Computed values

compound	symmetry	case	method	remark	surface energy per unit area [J/m²]
YGeBi	Cmcm	(001) surface, 12.4 Å film	HSE06	doubtful: it includes the strain energy of another functional's geometry	0.68
Mo₃NbTi₂ (010)	Amm2, #38	8.7 Å film	r²SCAN+SOC	doubtful: it includes the strain energy of another functional's geometry	2.52
Ni₂Si₆Ti (101̄0)	P3̄m1, #164	12.8 Å film	PBEsol	-	1.60
As₂BaLi₄ (112̄0)	R3̄m, #166	11.1 Å film	rev-vdW-DF2	doubtful: it includes the strain energy of another functional's geometry	0.83